DFT results

crystal	space group	system	method	remark	result
(010) NbPt2 surface	Immm, orthorhombic	5.9 Å film	PBEsol	-	electronic DOS in a window of about ±0.2 eV centered on the Fermi energy 1.120 states/eV per atom
CdI2-type Cl2Mg	-	2D sheet, 3 layers	PBE+D3(BJ)	-	ionization potential 8.09 eV
CoIrNi2Si8	R-3m, rhombohedral	-	GFN1-xTB (tight binding)	-	isotropic shear modulus μ (Hill approximation) 16.20 GPa; E_VRH 46.50 GPa; C11 156.2 GPa; C12 112.0 GPa; C13 97.56 GPa; C33 155.8 GPa
SiGe3S4Se4	P1	-	PBE0@PBE	-	computed band gap Eg 3.00 eV
(100) TaW surface	Cmmm, orthorhombic	9.7 Å film	PW91	-	electronic DOS in a window of about ±0.2 eV centered on the Fermi energy 1.244 states/eV per atom
As3Br3Ca2Si2	Cm, monoclinic	-	PBEsol	without LO-TO splitting	highest-frequency Γ mode without LO–TO splitting 391 1/cm
NiSi	-	(001)-cut slab, about 8 Å thick, with Ge for the outermost Si	PBE	doubtful	electronic DOS in a window of about ±0.2 eV centered on the Fermi energy 0.399 states/eV per atom
TaTe4W	P-6m2, hexagonal	Cr_W center, 1 in 4	rev-vdW-DF2	doubtful	substitution energy E_sub 0.08 eV
ordered Ta0.5Nb0.5N	Cmc21, orthorhombic	-	r²SCAN+SOC	doubtful: it includes the strain energy of another functional's geometry	heat of formation -1.33 eV/atom
ordered SnSe0.75S0.25	Pm-3m, cubic	-	PET-MAD-S 1.6 (machine-learned potential)	-	maximum zone-centre vibrational frequency of the computational cell 88.41 1/cm
lautite (AsCuS)	-	(010) slab, 7.5 Å film	PBEsol	-	electronic DOS in a window of about ±0.2 eV centered on the Fermi energy 0.297 states/eV per atom
(001) O4TiW surface	P2/c, monoclinic	9.8 Å film	MACE-MPA-0 (machine-learned potential)	-	surface energy γ 0.98 J/m²
CSi3	P-4m2, tetragonal	-	PBE	-	electronic DOS in a window of about ±0.4 eV centered on the Fermi energy 0.122 states/eV per atom
PbSnS2	R-3m	(10-10) surface, 5.9 Å film	LDA	-	E_vac − E_CBM 4.29 eV
(11-20) Mg3P2 surface	P-3m1, trigonal	12.4 Å film	PBE	-	ionization potential 4.29 eV
AsFeNa	P4/nmm, tetragonal	-	LDA	doubtful: it includes the strain energy of another functional's geometry	heat of formation -0.38 eV/atom
CaCl3Cs	Cmmm, orthorhombic	Bi_Ca center, under -1.5% of biaxial strain in the (110) plane (on the ordered crystal's own axes), 1 in 6	PBE	-	substitution energy E_sub 6.04 eV
AgP2S6Sc	P-31c, trigonal	2D sheet, 1 layer	r²SCAN+D3(BJ)	doubtful	conduction-band effective mass 6.36 mₑ
(10-10) Cu5W surface	P6322, hexagonal	3.9 Å film	PBE	doubtful: it includes the strain energy of another functional's geometry	surface energy γ 1.67 J/m²
(11-20) CGe2Si surface	P3m1, trigonal	3.5 Å film	PBEsol	-	computed band gap Eg 0.00 eV
(100) NiSi2Ti surface	Pmn21, orthorhombic	7.6 Å film	PBE	-	electronic DOS in a window of about ±0.2 eV centered on the Fermi energy 0.465 states/eV per atom
SnGe2O6	C2	-	rigid-ion Morse (force field)	-	atomic volume 18.2 A^3/atom
(001) NbSi6Ta2 surface	C222, orthorhombic	13.1 Å film	PBEsol	-	electronic DOS in a window of about ±0.2 eV centered on the Fermi energy 0.655 states/eV per atom
BiSbTe3	Cm, monoclinic	Bi_Te^0 center (site 2 of 9), 40-atom cell, from the pure elements	SevenNet-0+D3(BJ) (machine-learned potential)	-	formation enthalpy 0.65 eV
CrO3	Ama2, orthorhombic	N_O center (site 2 of 3), 16.7% N	LDA+U	-	total spin moment ms of the cell 1 Bohr magnetons; maximum local spin moment 0.810 Bohr magnetons
ordered MgSe0.5S0.5	P4/mmm, tetragonal	-	LDA	-	atomic volume 18.7 A^3/atom
(010) AlRe2SbY2 surface	Amm2, orthorhombic	4.2 Å film	PBE	doubtful: it includes the strain energy of another functional's geometry	surface energy γ 1.49 J/m²
InBi	P4/nmm	(100) surface, 12.2 Å film	RPBE	-	E_vac − EF 3.60 eV
BiGaTe2Zr2	P-4m2, tetragonal	Ga_Te^0 center, 24-atom cell	rev-vdW-DF2	-	electronic DOS in a window of about ±0.4 eV centered on the Fermi energy 0.332 states/eV per atom
(100) ordered In0.2Ga0.8As surface	I-4, tetragonal	9.1 Å film	HSE06	-	ionization potential 5.28 eV
ordered YGa2Sc0.5Al0.5N4	P3m1, trigonal	-	PBEsol	-	atomic volume 13.1 A^3/atom
ordered BiSbS1.5Te1.5	-	P_S center (next to 3 Sb) in a sheet, 1 in 6	HSE06	doubtful	E_vac − EF 5.60 eV